{"formula": "Li2FeO3", "sg": "C2/m, #12", "xc": "r2SCAN+U shifted to the HSE06 gap", "RI (long-wavelength limit)": 2.36, "high-frequency dielectric constant": 5.56, "refractive index at a wavelength of 589 nm": 2.60, "optical anisotropy Δn in the long-wavelength limit": 0.579, "Δn(589 nm)": 0.764, "direct absorption edge (α = 1 μm⁻¹) [eV]": 2.39}
{"formula": "NbCuZnIn", "sg": "Pmmm, #47", "xc": "r2SCAN", "ε_2^inter(3 eV)": 15, "ε_2^inter(5 eV)": 12}
{"formula": "KAuI2Br", "sg": "I4/mmm", "xc": "r2SCAN+rVV10", "Br 4p electron count per atom (filled states)": 5.5, "band center ε_4p − E_VBM of occupied Br states [eV]": -2.39}
{"formula": "K2SnBi", "sg": "Pbcm, #57", "xc": "r2SCAN+rVV10", "crystallographic density D_x [g/cc]": 4.63}
{"formula": "TaSnSb", "sg": "Fddd", "xc": "r2SCAN", "perceptual lightness L*": 78, "color coordinate a*": -1, "colour coordinate b*": 1, "chroma C*": 2}
{"formula": "TiMnRu2", "sg": "Fm-3m, #225", "xc": "r2SCAN", "modulus of rigidity [GPa]": 105, "Young's modulus E [GPa]": 271, "Poisson coefficient": 0.29, "crystallographic density D_x [g/cc]": 9.06, "B [GPa]": 213, "A^U": 0.05}
{"formula": "VCrPt14", "sg": "P4/mmm, #123", "xc": "r2SCAN", "V/N [A^3/atom]": 15}
{"formula": "Sr2Ni15Zn2", "sg": "R-3m, #166", "xc": "r2SCAN", "magnitude of the Zn quadrupole coupling constant [MHz]": 13.2, "maximum zinc nuclear quadrupole resonance (NQR) frequency [MHz]": 3.97}
{"formula": "HfTiZn", "sg": "P4/nmm, #129", "xc": "r2SCAN", "ε_2^inter(0.5 eV)": 18, "ε_2^inter(0.75 eV)": 25, "ε_2^inter(1 eV)": 29, "ε_2^inter(1.25 eV)": 22, "ε_2^inter(1.5 eV)": 25, "ε_2^inter(2 eV)": 23}
{"formula": "LaNpCl6", "sg": "P-6, #174", "xc": "r2SCAN+U", "μ_0M_s [T]": 0.22}
{"formula": "Tl2CdVF6", "sg": "Fm-3m, #225", "xc": "r2SCAN+U", "μ_0M_s [T]": 0.22}
{"formula": "KAlSnS4", "sg": "I-4, #82", "xc": "r2SCAN+rVV10", "EFG tensor eigenvalue V_zz for K [×10²¹ V/m²]": 1.11, "EFG asymmetry parameter η at the K site": 0.00, "magnitude of the K quadrupole coupling constant [MHz]": 1.62, "maximum potassium nuclear quadrupole resonance (NQR) frequency [MHz]": 0.809, "EFG tensor eigenvalue V_zz for Al [×10²¹ V/m²]": 3.17, "EFG asymmetry parameter η at the Al site": 0.00}
{"formula": "Hf6FeTe2", "sg": "P-62m, #189", "xc": "r2SCAN", "magnetic moment per atom [μB/atom]": 0.1}
{"formula": "NiFe2(PO4)3", "sg": "R-3c, #167", "xc": "HSE06", "calculated E_g (one spin channel) [eV]": 3.50}
{"formula": "LiYI4", "sg": "C2/m, #12", "xc": "r2SCAN shifted to the HSE06 gap with spin–orbit coupling", "RI (long-wavelength limit)": 2.07, "high-frequency dielectric constant": 4.28, "refractive index at a wavelength of 589 nm": 2.16, "optical anisotropy Δn in the long-wavelength limit": 0.073, "Δn(589 nm)": 0.094, "Abbe number": 16}
{"formula": "Hf4PdCu", "sg": "P4/mmm, #123", "xc": "r2SCAN", "density of states at the Fermi level with spin-orbit coupling [per eV per atom]": 0.60}